First-principles data

DFT-r2SCAN predicts that La2Co2GeSi in P4mm has a D_calc of 6.71 g/cm3, an energy above the convex hull of competing phases of 56 meV atom⁻¹, a cohesive energy (E_coh) of 4.92 eV atom⁻¹ and a Fermi-level density of states of 0.37 per eV per atom.

DFT-r2SCAN predicts that the (105) NbTc₂ surface in I4/mmm has a WF of 4.15 eV.

DFT-r2SCAN gives ScGa₂N₃ in Cmc2₁ a net magnetization of 0.00 Bohr magnetons per atom.

DFT-r2SCAN predicts that Zn₃O₂ in R-3m has a net magnetization of 0.00 Bohr magnetons per atom.